Computed values

* Ba2PdPt(010) slab (space group P21/m, monoclinic), 6.9 Å thick film: DFT-LDA work function 2.93 eV
* BaZn2InSn, (100) film, about 9 Å thick (on the ordered crystal's own axes): r2SCAN meta-GGA work function 3.55 eV
* Ta2MoFe (space group Fm-3m), (110) surface, 8.8 Å film: r2SCAN+rVV10 work function 4.75 eV
* AlPd2Sr(010) slab (space group Pmmn, orthorhombic), 10.3 Å thick film: HSE06 hybrid DFT work function 3.67 eV
* CN2Nb2Zr(10-10) slab (space group P-3m1, trigonal), 10.9 Å thick film: TM work function 4.10 eV
* In3Se4 (space group C2/m), (110) surface, 3.8 Å film: SCAN+rVV10 (remark: doubtful: a missing or small moment may come from starting with too little spin, or none) work function 5.00 eV
* FeZn2(001) slab (space group Cmcm, orthorhombic), 10.5 Å thick film: r2SCAN meta-GGA work function 4.62 eV
* Cr (space group Im-3m), (311) surface, 3.8 Å film: PBEsol+SOC (remark: doubtful) work function 4.07 eV; vs measured: Cr (Im-3m): work function = 4.58 eV (zero-temperature intercept of linear fit in T)
* Ti4Co5Ag (space group P4/mmm), (110) surface, 6.3 Å film: HSE06 hybrid DFT work function 4.46 eV
* Bi2Fe(101) slab (space group I4/mcm, tetragonal), 6.5 Å thick film: DFT (PBEsol) work function 4.15 eV
* GaPt4Sn(101) slab (space group P4/mmm, tetragonal), 13.7 Å thick film: HSE06 hybrid DFT work function 4.53 eV
* VHfTaC3 (space group I4mm), (110) surface, 4.4 Å film: SOGGA work function 3.37 eV
* CV2, (110) film, about 7 Å thick, with Mo for the outermost V: r2SCAN meta-GGA work function 3.40 eV
* Ti2Ni (space group Cmcm), (010) surface, 8.6 Å film: DFT-LDA work function 3.53 eV
* Ga2Al3O8 (space group C2/m), (110) surface, 14.5 Å film: r2SCAN meta-GGA work function 6.92 eV
* hexagonal magnesium diboride(10-11) slab, 10.6 Å thick film: r2SCAN meta-GGA work function 3.52 eV
* CuNb6Ni(100) slab (space group I4/mmm, tetragonal), 9.3 Å thick film: DFT (PBEsol) work function 4.49 eV
* ZrTa5Ru6 (space group P2/m), (001) surface, 13.6 Å film: HISS work function 4.95 eV
* CaGe2Pd4(001) slab (space group P42/mnm, tetragonal), 5.8 Å thick film: r2SCAN-L work function 4.03 eV
* AsLa4Te3(10-10) slab (space group R-3m, rhombohedral), 3.8 Å thick film: DFT (PBEsol) work function 3.13 eV
* iron dinitride(010) slab (space group Pnnm, orthorhombic), 9.1 Å thick film: r2SCAN+rVV10 work function 4.33 eV
* Ir5ScTi4(110) slab (space group P4/mmm, tetragonal), 4.2 Å thick film: r2SCAN meta-GGA work function 4.25 eV
* BiCuSnTe3(100) slab (space group P21/m, monoclinic), 9.0 Å thick film: BEEF-vdW work function 4.51 eV
* MgTiZr2(110) slab (space group P4/mmm, tetragonal), 6.4 Å thick film: DFT (PBEsol) work function 3.70 eV